Calculated properties

crystal  system  functional  remark  result
amorphous gallium-zinc oxide (2:1 Ga:Zn)  O atom (bonded to 2 Ga and 1 Zn; 3.01 Å from the defect) at an O vacancy (charge +2; the missing O was bonded to 2 Ga and 1 Zn; nearest metals Zn at 1.9 Å, Ga at 2.5 Å, Ga at 2.8 Å, Ga at 2.8 Å and Ga at 3.2 Å)  r²SCAN  such values missed their lab check; a learned potential made the glass  oxygen-17 quadrupolar coupling C_Q 5.72 MHz; quadrupole asymmetry parameter η 0.47
bare Ta(110)  ordered monolayer of the phosphonic acid C11H23O3P (R-PO(OH)2 → RPO3H* + ½ H2, R = undec-10-enyl), 3.72 molecules per nm², 2 per cell  rev-vdW-DF2  this kind of calculation missed its lab check; such tilts were far too large  mean tilt angle θ of the tails relative to the surface normal 48.5 deg